DFT results

| Compound | Symmetry | Case | Method | Remark | Result |
|---|---|---|---|---|---|
| SiGeO4 | I41md, no. 109 | +2% uniaxial strain along [001] | GGA-PBEsol | without LO-TO splitting | ω_max(Γ) 873 1/cm |
| cubic perovskite barium metagermanate | - | started as Pm-3m | r²SCAN | - | formation energy per atom -2.36 eV atom⁻¹ |
| LuYLa2O6 | Cm, no. 8 | - | SevenNet-l3i5 (machine-learned potential) | - | V/N 15.2 Å3/atom |
| Sn3Se4S2 | - | free-standing 2D crystal, +2% uniaxial strain in its plane, at right angles to a shortest lattice vector, other dimensions held | r²SCAN | - | calculated min. direct gap 1.475 eV |
| CoAg | P-6m2 | - | GGA-PBE | without LO-TO splitting | ω_max(Γ) 206 1/cm |
| W3Mo2Si10 | C2/m | +2% uniaxial strain along [010] | GGA-PBE | - | electronic density of states near the Fermi level (within about 0.4 eV) 0.129 states/eV per atom |
| In2PSb | P3m1, no. 156 | at 2 GPa | LDA | - | volume change -3.283 % |
| Al2AsSb | Cm, no. 8 | +1.6% biaxial strain in the (100) plane | PET-OMat-S (machine-learned potential) | - | V/N 27.4 Å3/atom |
| Nb4AsP3 | C2, no. 5 | +4.5% shear strain between [001] and [010] | GGA-PBE | doubtful | electronic density of states near the Fermi level (within about 0.2 eV) 0.122 states/eV per atom |
| SnGe2S3 | C2/m, no. 12 | - | MACE-MPA-0 (machine-learned potential) | - | arithmetic mean of the Voigt and Reuss shear moduli 25.04 GPa; aggregate Young's modulus Y (VRH) 65.06 GPa |
| CrMn3SiO7 | P63, no. 173 | - | PBE+U | - | V/N 11.6 Å3/atom |
| Fe3PtNi8 | Pmmm | -3% biaxial strain in the (100) plane | GGA-PBEsol | doubtful | strain energy per atom 21.19 meV per atom |
| CdAgCa4Li2 | R-3m, no. 166 | - | GGA-PBEsol | - | electronic density of states near the Fermi level (within about 0.2 eV) 0.918 states/eV per atom |
| SnSiS4 | F-43m | - | MACE-MPA-0 (machine-learned potential) | - | V/N 51.3 Å3/atom |
| baddeleyite titanium(IV) oxide | - | -1.6% biaxial strain in the (001) plane | GGA-PBE | - | strain energy per atom 6.184 meV per atom; average in-plane stress (σxx + σyy)/2 (tensile > 0) -6.379 GPa |
| In2Pt | Fm-3m, no. 225 | - | GGA-PBEsol | - | K0 110 GPa |